Relaxed structures from a DFT study of N in place of O at the 180° domain wall on (010) in polar orthorhombic (Pca21) HfO2

They can include metastable forms and reference structures, such as a clean host or a free molecule. Learned potentials proposed many of the starting structures, and made any amorphous part.

The defect with the wall at one place (Hf72NO143, charge -1), relaxed in r2SCAN+rVV10:
216
Lattice="5.013 5.2835 0 -5.013 5.2835 0 -0.0003 0.0006 45.7953" pbc="T T T"
O -1.308 1.591 0.019
O -1.308 6.875 0.019
O 1.223 3.769 0.057
O 1.223 9.053 0.057
Hf 0.055 2.519 1.25
Hf -2.482 5.357 1.226
Hf 2.531 5.357 1.226
Hf 0.054 7.803 1.25
O 1.74 1.86 2.284
O -0.76 5.976 2.264
O 4.253 5.976 2.265
O 1.74 7.143 2.284
O -0.824 3.374 2.855
O -3.325 4.477 2.855
O 1.688 4.477 2.854
O -0.824 8.657 2.855
Hf -2.536 2.759 3.93
Hf 2.477 2.759 3.93
Hf -0.029 5.101 3.919
Hf -0.029 10.384 3.919
O -1.265 1.415 4.932
O -3.772 6.438 4.935
O 1.241 6.437 4.935
O -1.265 6.699 4.932
O 1.231 3.804 5.284
O -1.274 4.049 5.28
O 3.739 4.049 5.28
O 1.231 9.088 5.284
Hf -0.013 2.439 6.307
Hf -2.52 5.409 6.308
Hf 2.493 5.409 6.308
Hf -0.013 7.723 6.307
O 1.787 1.898 7.297
O -0.719 5.948 7.297
O 4.294 5.948 7.297
O 1.787 7.182 7.297
O -0.732 3.312 7.99
O -3.237 4.533 7.99
O 1.776 4.533 7.99
O -0.732 8.595 7.989
Hf -2.53 2.767 9.009
Hf 2.483 2.767 9.009
Hf -0.024 5.075 9.008
Hf -0.024 10.359 9.008
O -1.269 1.387 9.987
O -3.775 6.452 9.987
O 1.238 6.452 9.987
O -1.269 6.67 9.987
O 1.223 3.813 10.363
O -1.283 4.026 10.363
O 3.73 4.025 10.363
O 1.223 9.096 10.363
Hf -0.02 2.427 11.379
Hf -2.528 5.408 11.379
Hf 2.485 5.408 11.379
Hf -0.021 7.71 11.377
O 1.79 1.897 12.356
O -0.717 5.937 12.355
O 4.296 5.936 12.355
O 1.788 7.179 12.356
O -0.729 3.301 13.059
O -3.235 4.529 13.057
O 1.778 4.53 13.059
O -0.73 8.584 13.058
Hf -2.535 2.76 14.082
Hf 2.481 2.761 14.084
Hf -0.028 5.069 14.081
Hf -0.03 10.349 14.081
O -1.271 1.378 15.048
O -3.776 6.445 15.047
O 1.237 6.445 15.052
O -1.268 6.664 15.053
O 1.214 3.807 15.427
O -1.292 4.019 15.425
O 3.721 4.02 15.428
O 1.213 9.089 15.424
Hf -0.028 2.42 16.444
Hf -2.535 5.401 16.452
Hf 2.477 5.403 16.457
Hf -0.022 7.704 16.459
O 1.777 1.888 17.416
O -0.734 5.934 17.43
O 4.283 5.935 17.425
O 1.783 7.172 17.427
O -0.739 3.294 18.112
O -3.251 4.514 18.112
O 1.762 4.519 18.125
O -0.749 8.583 18.119
Hf 2.463 2.751 19.148
Hf -0.032 10.347 19.147
Hf -2.518 2.756 19.168
Hf -0.044 5.056 19.157
O -3.776 6.436 20.103
O 1.224 6.437 20.124
O -1.279 6.682 20.144
O -1.271 1.368 20.166
O 1.197 3.771 20.49
O -1.309 4.04 20.463
O 3.709 4.037 20.487
O 1.197 9.067 20.475
Hf -2.561 5.421 21.533
Hf 2.435 5.383 21.5
Hf -0.045 7.728 21.526
Hf -0.008 2.392 21.605
O -0.836 5.993 22.565
O 1.607 7.041 22.599
O 4.015 6.024 22.671
N 1.531 1.62 22.751
O -3.273 4.324 23.089
O 1.688 4.424 23.1
O -0.781 8.627 23.144
O -0.799 3.335 23.182
Hf -4.795 5.22 24.089
Hf -2.477 2.655 24.201
Hf 2.535 2.711 24.163
Hf 0.071 5.144 24.159
O 1.273 3.732 25.445
O -1.253 4.251 25.435
O 3.816 4.319 25.41
O 1.192 6.412 25.36
O 1.281 9.008 25.447
O -3.878 6.415 25.541
O -1.348 6.837 25.515
O -1.389 1.603 25.62
Hf 2.451 5.259 26.61
Hf -0.135 8.109 26.636
Hf -0.089 2.801 26.672
Hf -2.588 5.226 26.661
O 3.202 3.459 27.708
O -4.305 4.606 27.731
O 0.708 4.629 27.696
O -1.781 3.471 27.755
O 0.718 1.963 28.342
O -1.79 6.114 28.32
O 3.223 6.096 28.328
O 0.724 7.239 28.285
Hf -0.051 0.218 29.337
Hf -0.049 5.495 29.315
Hf -2.552 7.843 29.342
Hf 2.451 7.83 29.333
O 1.207 3.903 30.383
O -1.295 4.157 30.393
O 3.713 4.15 30.385
O 1.208 9.181 30.391
O 1.18 1.264 30.744
O -1.332 1.508 30.745
O 1.173 6.541 30.724
O -1.329 6.795 30.738
Hf -0.062 2.869 31.717
Hf -2.566 5.185 31.717
Hf 2.442 5.188 31.715
Hf -0.062 8.148 31.719
O 3.155 3.416 32.75
O -1.856 3.416 32.755
O -4.363 4.634 32.752
O 0.651 4.635 32.751
O 0.635 2.001 33.446
O -1.867 6.049 33.444
O 3.143 6.047 33.445
O 0.64 7.281 33.441
Hf -0.066 0.228 34.418
Hf -0.066 5.511 34.419
Hf -2.572 7.817 34.417
Hf 2.442 7.817 34.419
O 1.198 3.913 35.444
O -1.307 4.13 35.445
O 3.706 4.129 35.444
O 1.198 9.195 35.444
O 1.178 1.268 35.817
O -1.329 1.49 35.819
O 1.178 6.551 35.817
O -1.329 6.774 35.817
Hf -0.063 2.864 36.792
Hf -2.571 5.175 36.79
Hf 2.443 5.175 36.79
Hf -0.064 8.148 36.791
O -1.861 3.409 37.817
O 3.152 3.409 37.817
O -4.367 4.626 37.818
O 0.647 4.626 37.818
O 0.63 1.992 38.509
O -1.877 6.042 38.508
O 3.136 6.041 38.509
O 0.63 7.276 38.508
Hf -0.077 0.218 39.492
Hf -0.078 5.501 39.492
Hf -2.583 7.815 39.491
Hf 2.43 7.815 39.491
O 1.188 3.891 40.528
O -1.317 4.136 40.524
O 3.695 4.136 40.524
O 1.188 9.174 40.528
O 1.171 1.24 40.874
O -1.335 1.504 40.871
O 1.171 6.524 40.874
O -1.335 6.788 40.871
Hf -0.061 2.84 41.881
Hf -2.567 5.181 41.869
Hf 2.446 5.181 41.869
Hf -0.061 8.123 41.881
O -1.773 3.468 42.956
O 3.24 3.468 42.956
O -4.274 4.563 42.954
O 0.739 4.563 42.954
O 0.666 1.964 43.541
O -1.835 6.081 43.521
O 3.178 6.081 43.521
O 0.666 7.248 43.541
Hf -0.151 5.421 44.548
Hf 4.862 5.421 44.548
Hf 2.387 2.582 44.573
Hf 2.387 7.866 44.573
O -1.301 4.169 45.756
O 3.712 4.169 45.756
O -3.805 6.347 45.786
O 1.208 6.347 45.786

The defect with the wall at one place (Hf72NO143, charge -1), relaxed in r2SCAN+rVV10:
216
Lattice="5.013 5.2835 0 -5.013 5.2835 0 -0.0003 0.0006 45.7953" pbc="T T T"
O -1.297 1.581 0.004
O 1.211 3.767 0.004
O -1.294 4.156 0.009
O 3.719 4.156 0.009
O -3.804 6.343 0.005
O 1.209 6.343 0.005
O -1.297 6.864 0.004
O 1.211 9.051 0.004
Hf 0.04 2.546 1.238
Hf -2.465 5.38 1.24
Hf 2.548 5.38 1.24
Hf 0.04 7.829 1.238
O 1.744 1.906 2.273
O -0.763 6.022 2.274
O 4.25 6.022 2.274
O 1.744 7.19 2.273
O -0.824 3.413 2.852
O -3.331 4.514 2.852
O 1.682 4.514 2.852
O -0.824 8.696 2.852
Hf -2.538 2.792 3.925
Hf 2.475 2.792 3.925
Hf -0.032 5.134 3.926
Hf -0.032 10.417 3.926
O -1.266 1.452 4.933
O -3.772 6.474 4.933
O 1.241 6.474 4.933
O -1.266 6.736 4.933
O 1.228 3.84 5.28
O -1.279 4.086 5.28
O 3.734 4.086 5.28
O 1.228 9.124 5.28
Hf -0.016 2.478 6.309
Hf -2.523 5.448 6.309
Hf 2.49 5.448 6.309
Hf -0.016 7.762 6.309
O 1.784 1.938 7.296
O -0.722 5.988 7.296
O 4.29 5.988 7.297
O 1.784 7.222 7.296
O -0.737 3.353 7.989
O -3.244 4.573 7.989
O 1.77 4.573 7.989
O -0.737 8.636 7.989
Hf -2.536 2.808 9.011
Hf 2.477 2.809 9.011
Hf -0.03 5.117 9.011
Hf -0.03 10.401 9.011
O -1.273 1.43 9.987
O -3.78 6.495 9.987
O 1.233 6.495 9.987
O -1.273 6.714 9.986
O 1.216 3.857 10.363
O -1.291 4.069 10.363
O 3.723 4.069 10.363
O 1.216 9.14 10.363
Hf -0.027 2.472 11.382
Hf -2.534 5.454 11.382
Hf 2.479 5.453 11.382
Hf -0.028 7.755 11.381
O 1.785 1.944 12.354
O -0.723 5.982 12.354
O 4.29 5.982 12.354
O 1.783 7.226 12.355
O -0.738 3.349 13.059
O -3.245 4.576 13.059
O 1.77 4.578 13.06
O -0.738 8.632 13.059
Hf -2.546 2.81 14.085
Hf 2.469 2.81 14.087
Hf -0.038 5.117 14.086
Hf -0.04 10.397 14.085
O -1.28 1.427 15.046
O -3.786 6.497 15.043
O -1.278 6.711 15.047
O 1.227 6.498 15.051
O 1.202 3.861 15.428
O -1.304 4.065 15.427
O 3.709 4.065 15.431
O 1.202 9.142 15.427
Hf -0.036 2.469 16.448
Hf -2.545 5.454 16.454
Hf 2.469 5.458 16.457
Hf -0.034 7.752 16.459
O 1.787 1.953 17.402
O -0.729 5.975 17.412
O 4.29 5.975 17.41
O 1.782 7.23 17.422
O -0.744 3.343 18.121
O -3.259 4.571 18.123
O 1.762 4.58 18.132
O -0.754 8.624 18.133
Hf -2.547 2.822 19.176
Hf 2.441 2.81 19.156
Hf -0.063 5.11 19.16
Hf -0.061 10.391 19.153
O -1.304 1.392 20.117
O -3.811 6.512 20.05
O 1.197 6.527 20.114
O -1.297 6.7 20.102
O 1.185 3.893 20.497
O 3.69 4.048 20.515
O -1.317 4.061 20.477
O 1.179 9.161 20.512
Hf -0.002 2.443 21.547
Hf -2.565 5.505 21.526
Hf 2.436 5.463 21.496
Hf -0.07 7.758 21.505
N 1.764 1.921 22.499
O -0.69 5.963 22.477
O 4.217 5.975 22.515
O 1.755 7.232 22.492
O -0.743 3.355 23.218
O -3.229 4.555 23.225
O 1.786 4.618 23.23
O -0.691 8.628 23.236
Hf 2.482 2.799 24.144
Hf -2.531 2.806 24.185
Hf -0.018 5.117 24.196
Hf 0.002 10.419 24.186
O -1.282 1.452 25.236
O 1.22 6.495 25.23
O -1.285 6.717 25.224
O -3.798 6.472 25.282
O 1.247 3.842 25.582
O -1.256 4.092 25.59
O 3.786 4.125 25.603
O 1.262 9.113 25.591
Hf -0.022 2.496 26.566
Hf -2.528 5.435 26.574
Hf 2.483 5.44 26.558
Hf -0.035 7.785 26.555
O 1.663 1.861 27.696
O -0.839 6.083 27.679
O 4.16 6.09 27.695
O 1.66 7.15 27.675
O -0.741 3.398 28.239
O -3.246 4.552 28.249
O 1.768 4.553 28.239
O -0.737 8.678 28.241
Hf -2.434 2.746 29.238
Hf 2.584 2.754 29.244
Hf 0.07 5.189 29.244
Hf 0.068 10.476 29.248
O -1.345 1.528 30.546
O 1.257 3.701 30.51
O -1.247 4.23 30.515
O 3.766 4.233 30.516
O -1.344 6.81 30.543
O 1.258 8.981 30.512
O -3.855 6.402 30.564
O 1.161 6.402 30.553
Hf -0.1 2.734 31.718
Hf -2.61 5.188 31.72
Hf 2.402 5.192 31.721
Hf -0.101 8.018 31.719
O -1.803 3.379 32.787
O 0.703 4.54 32.788
O -1.805 8.663 32.785
O 0.704 9.822 32.789
O 0.727 1.881 33.376
O -1.777 6.041 33.374
O 3.235 6.04 33.375
O 0.729 7.163 33.373
Hf -0.05 0.147 34.409
Hf -0.05 5.431 34.408
Hf -2.557 7.775 34.407
Hf 2.456 7.775 34.408
O 1.2 3.831 35.453
O -1.306 4.091 35.452
O 3.707 4.091 35.452
O 1.201 9.114 35.453
O -1.325 1.446 35.797
O -3.831 6.476 35.798
O 1.181 6.476 35.797
O -1.325 6.73 35.796
Hf -0.063 2.8 36.794
Hf -2.57 5.122 36.795
Hf 2.443 5.122 36.794
Hf -0.063 8.083 36.794
O -1.85 3.356 37.822
O 3.163 3.356 37.822
O 0.657 4.566 37.822
O 0.657 9.849 37.822
O 0.646 1.93 38.501
O -1.861 5.992 38.501
O 3.152 5.992 38.501
O 0.646 7.213 38.501
Hf -0.07 0.16 39.493
Hf -0.069 5.443 39.493
Hf -2.576 7.762 39.493
Hf 2.437 7.761 39.493
O 1.193 3.835 40.527
O -1.314 4.086 40.527
O 3.699 4.086 40.527
O 1.193 9.119 40.527
O -1.329 1.452 40.87
O -3.835 6.469 40.87
O 1.178 6.469 40.87
O -1.328 6.736 40.87
Hf -0.055 2.789 41.878
Hf -2.562 5.132 41.879
Hf 2.451 5.132 41.879
Hf -0.055 8.072 41.878
O -1.765 3.412 42.956
O -4.272 4.509 42.956
O 0.741 4.509 42.956
O -1.765 8.695 42.956
O 0.678 1.9 43.53
O -1.829 6.019 43.531
O 3.184 6.019 43.531
O 0.678 7.184 43.53
Hf 2.378 2.544 44.564
Hf -0.127 5.378 44.565
Hf 4.886 5.378 44.565
Hf 2.378 7.827 44.564
